DFT results

a-InGaZnO4 at a low density of 5.53 g/cm³, O atom (bonded to 1 In, 1 Ga and 2 Zn at 1.87 to 2.21 Å), no defects, quench #4 / HSE06 on r²SCAN geometries (remark: such values missed their lab check; a learned potential made the glass) / nuclear quadrupole coupling constant C_Q of ¹⁷O -2.14 MHz